Computed values

crystal; symmetry; case; functional; separation of the gallium–nitrogen neighbours most extended by the load when sheared to 35% strain [Å]; separation of the gallium–nitrogen neighbours most extended by the load when sheared to 35.9% strain [Å]; separation of the gallium–nitrogen neighbours most extended by the load when sheared to 36.8% strain [Å]
hexagonal gallium nitride; P63mc; wurtzite structure, in shear on (0001) along [1-100], other stresses relaxed; r2SCAN meta-GGA; 2.123; 2.149; 2.205